[PW91] tetragonal TaVO5 in I4mm: ΔEf = -2.50 eV atom⁻¹
[MACE-MPA-0 (machine-learned potential)] tetragonal Pb2HfTiO6 in P4mm: ΔEf = -2.60 eV atom⁻¹
[r²SCAN] monoclinic PtPdTeSe3 in Pc (remark: doubtful: it includes the strain energy of another functional's geometry): ΔEf = -0.29 eV atom⁻¹
[GGA-PBE] monoclinic Hf5NbC6 in C2/m: ΔEf = -0.96 eV atom⁻¹
[r²SCAN] tetragonal ZrSiO4 in P4/mmm: ΔEf = -2.47 eV atom⁻¹ [experiment: ZrSiO4 (zircon, I41/amd): formation enthalpy -2035.5 kJ/mol (298 K, drop solution calorimetry)]
[PBE+D3] Si3N2O3 in Cmc21 (remark: doubtful: it includes the strain energy of another functional's geometry): ΔEf = -1.69 eV atom⁻¹
[GGA-PBE] hexagonal MoPdGe in P-62m: ΔEf = -0.12 eV atom⁻¹
[GGA-PBEsol] hexagonal LuSe in P63mc: ΔEf = -1.11 eV atom⁻¹